First-principles data

Crystal  Space group  Theory  Remark  Result
Ir₂P₃N  P2₁  TPSS  doubtful: it includes the strain energy of another functional's geometry  energy of mixing from IrN2 and IrP2 in the P21/c structure 125.9 meV/atom
Ta₅Si₃N  P6₃/mcm  HSE06  -  density of states within about 0.4 eV of the Fermi level 0.275 states/eV per atom